Simulation summary

AlInN2 (R3m, no. 160), Se substitutional on N (next to 1 Al and 3 In), substitution level 1/14
functional: PBEsol
substitution energy: 2.8 eV

MoW3S8 (R3m)
functional: r2SCAN+D3(BJ)
atomic volume: 18 Å^3/atom

Y2CaTe2Se2 (P2/m, no. 10), Bi substitutional on Se, substitution level 1/8
functional: PBEsol
total spin moment per cell: 0.999 μB
largest atomic spin magnetic moment: 0.289 μB

rock-salt LaTe (Fm-3m)
functional: PBEsol
unit cell dimension a: 6.391 Å
density ρ: 6.783 g/cm³
mean nearest-neighbour distance: 3.195 Å
average distance d_avg from La to the 6 nearest atoms: 3.195 Å
measured: a = 6.409 Å (NaCl type), density 6.68 g/cm³ (cubic, theoretical density)

t-Te, substitutional Bi, +1.2% biaxial strain in the (0001) plane, 1/27 doping
functional: r2SCAN
remark: doubtful: it includes the strain energy of another functional's geometry
substitution energy: 0.0 eV

NbHfO4 (Pmmn, no. 59)
functional: PBE
atomic volume: 11 Å^3/atom

zinc-blende SiGe, Bi substitutional on Si, substitution level 1/16
functional: PBEsol
unit cell dimension a: 5.595 Å
average nearest-neighbor distance at the 4-coordinate dopant site: 2.700 Å
atomic volume change ΔΩ/Ω0: 2.094 %

ScB3N4 (Imm2, no. 44), Si substitutional on B (site 4 of 4), x_Si = 16.7%
functional: PBE+D3(BJ)
unit cell dimension a: 2.694 Å
lattice constant b: 24.78 Å
cell length c: 4.491 Å
average nearest-neighbor distance at the 3-coordinate dopant site: 1.692 Å
atomic volume change ΔΩ/Ω0: 0.013 %

PtRu2 (Immm, no. 71), (010) slab, film 3.8 angstroms in thickness
functional: BLYP
workfunction: 4.7 eV

Al2SrSi2 (P-3m1, no. 164), K substitutional on Sr, substitution level 1/6
functional: PBE
density of states N(E) averaged over approximately EF ± 0.4 eV: 0.169 states/eV per atom

Ga3AsSb2 (P3m1, no. 156), neutral Ga self-interstitial, periodic cell with 24 atoms
functional: LAK
density of states N(E) averaged over approximately EF ± 0.4 eV: 0.128 states/eV per atom

SnMg2SiN4 (I-4, no. 82), neutral Mg-site vacancy (site 1 of 2), pure-element reservoirs, 32-atom supercell
functional: PBE
remark: doubtful: it includes the strain energy of another functional's geometry
defect formation enthalpy ΔHf: 6.4 eV

half-Heusler SnPtTi, Hf substitutional on Ti, substitution level 1/8
functional: vdW-DF-cx
calculated widest DOS gap near the Fermi level EF: 0.811 eV
calculated gap between the highest occupied and lowest unoccupied levels: 0.811 eV

Ru2NbTi (Fm-3m, no. 225), (110) slab, film 4.4 angstroms in thickness
functional: optB88-vdW
remark: doubtful: it includes the strain energy of another functional's geometry
surface energy σ: 2.3 J m-2

K5Cl4Br (R-3m, no. 166), Sr substitutional on K (site 2 of 3), x_Sr = 20%
functional: PBE
unit cell dimension a: 4.417 Å
cell length c: 59.04 Å

MoNb3Ta4C6 (Pm, no. 6)
functional: PBEsol
formation enthalpy: -0.6 eV/atom